Calculated properties

When an O atom (bonded to 3 In and 1 Zn; 3.57 Å from the defect) (the higher in coupling of 2 such) at an O vacancy (charge +2; the missing O was bonded to 3 In; nearest metals In at 2.0 Å, In at 2.5 Å, In at 3.4 Å, In at 3.5 Å and In at 3.7 Å) in amorphous In-Zn oxide (In:Zn = 2:1) is calculated with HSE06 on r2SCAN geometries (remark: such values missed their lab check; a learned potential made the glass), the quadrupole coupling C_Q of ¹⁷O is 3.67 MHz.